formula & space group & case & functional & remark & Q at fixed vacancy concentration [eV] \\
\hline
rhodium monosilicide & Pnma, No. 62 & silver diffusion via vacancies, substitutional on the Si site, paired with a Si vacancy, b < a < c setting & optB86b-vdW on r2SCAN geometries & the same calculation in r2SCAN missed its lab check & 0.40 \\
molybdenum monocarbide & P-6m2, No. 187 & germanium diffusion via vacancies, on the Mo sublattice, in a pair with one Mo vacancy & RPBE on r2SCAN geometries & the same calculation in r2SCAN missed its lab check & 2.07 \\
iridium monosilicide & Pnma, No. 62 & aluminum diffusion via vacancies, substitutional on the Si site, paired with a Si vacancy, b < a < c setting & r2SCAN & this method missed its lab check & 1.04 \\
ZrC & Fm-3m & Re migration by the vacancy mechanism, on Zr's site, paired with a vacancy of Zr & PBEsol on r2SCAN geometries & the same calculation in r2SCAN missed its lab check; a lower path may be missing & 3.91 \\
titanium monosilicide & Pnma, No. 62 & manganese diffusion via vacancies, Ti-site substitution plus Ti vacancy, b < c < a cell convention & PBEsol on r2SCAN geometries & the same calculation in r2SCAN missed its lab check & 2.93 \\
moly disilicide & I4/mmm, No. 139 & potassium diffusion via vacancies, on the Si sublattice, in a pair with one Si vacancy & PBEsol on r2SCAN geometries & the same calculation in r2SCAN missed its lab check; may not be converged with the cell's size & 0.29 \\
rhodium aluminide & Pm-3m, No. 221 & osmium diffusion via vacancies, on the Rh sublattice, in a pair with one Rh vacancy & r2SCAN & this method missed its lab check & 4.86 \\
dinickel silicide & Pnma, No. 62 & platinum diffusion via vacancies, substitutional on the Ni site, paired with a Ni vacancy, b < a < c setting & optB86b-vdW on r2SCAN geometries & the same calculation in r2SCAN missed its lab check & 1.12 \\
Ti2N & P42/mnm & Y migration by the vacancy mechanism, on Ti's site, paired with a vacancy of Ti & optB86b-vdW on r2SCAN geometries & the same calculation in r2SCAN missed its lab check & 1.97 \\
CoSi2 & Fm-3m & Ga migration by the vacancy mechanism, on Si's site, paired with a vacancy of Si & r2SCAN & this method missed its lab check; a structure wasn't relaxed in its final electronic state; a saddle isn't fully relaxed; an upper bound & 1.52 \\
titanium carbosilicide & P6_3/mmc, No. 194 & bismuth diffusion via vacancies, on the Si sublattice, in a pair with one Si vacancy & r2SCAN & this method missed its lab check & 0.63 \\
ruthenium monosilicide & Pm-3m, No. 221 & osmium diffusion via vacancies, on the Ru sublattice, in a pair with one Ru vacancy & optB86b-vdW on r2SCAN geometries & the same calculation in r2SCAN missed its lab check; sensitive to the numerical settings & 4.30 \\
Ni2Al3 & P-3m1 & Ga migration by the vacancy mechanism, on Ni's site, paired with a vacancy of Ni & RPBE on r2SCAN geometries & the same calculation in r2SCAN missed its lab check; the whole cell distorts, so it may depend on the cell's size; an upper bound & 2.37 \\
titanium(IV) carbide & Fm-3m, No. 225 & bismuth diffusion via vacancies, on the Ti sublattice, in a pair with one Ti vacancy & optB86b-vdW on r2SCAN geometries & the same calculation in r2SCAN missed its lab check; a lower path may be missing & 2.30 \\
titanium disilicide & Cmcm, No. 63 & molybdenum diffusion via vacancies, on the Ti site, paired with a V_Ti, axes a < c < b & r2SCAN & this method missed its lab check & 5.12 \\
hafnium(IV) carbide & Fm-3m, No. 225 & molybdenum diffusion via vacancies, on the Hf sublattice, in a pair with one Hf vacancy & optB86b-vdW on r2SCAN geometries & the same calculation in r2SCAN missed its lab check; a lower path may be missing & 4.98 \\
hafnium diboride & P6/mmm, No. 191 & lanthanum diffusion via vacancies, on the Hf sublattice, in a pair with one Hf vacancy & RPBE on r2SCAN geometries & the same calculation in r2SCAN missed its lab check; may not be converged with the cell's size & 6.08 \\
ZrN & Fm-3m & Y migration by the vacancy mechanism, on Zr's site, paired with a vacancy of Zr & PBEsol on r2SCAN geometries & the same calculation in r2SCAN missed its lab check & 4.52 \\
iridium(IV) oxide & P4_2/mnm, No. 136 & bismuth diffusion via vacancies, on the Ir sublattice, in a pair with one Ir vacancy & optB86b-vdW on r2SCAN geometries & the same calculation in r2SCAN missed its lab check & 4.08 \\
AlTa2C & P6_3/mmc, No. 194 & yttrium diffusion via vacancies, starting from Y_Al + V_Al, lowest-energy pair with Y moved to the Ta site & r2SCAN & this method missed its lab check; an upper bound & 0.81 \\
TiRu & Pm-3m, No. 221 & iron diffusion via vacancies, on the Ru sublattice, in a pair with one Ru vacancy & RPBE on r2SCAN geometries & the same calculation in r2SCAN missed its lab check; an upper bound & 3.89 \\
tantalum disilicide & P6_222, No. 180 & palladium diffusion via vacancies, on the Ta sublattice, in a pair with one Ta vacancy & RPBE on r2SCAN geometries & the same calculation in r2SCAN missed its lab check; an upper bound & 4.97 \\
hafnium(III) nitride & Fm-3m, No. 225 & chromium diffusion via vacancies, on the Hf sublattice, in a pair with one Hf vacancy & optB86b-vdW on r2SCAN geometries & the same calculation in r2SCAN missed its lab check & 3.18 \\
copper dialuminide & I4/mcm, No. 140 & osmium diffusion via vacancies, on the Al sublattice, in a pair with one Al vacancy & r2SCAN & this method missed its lab check & 1.04 \\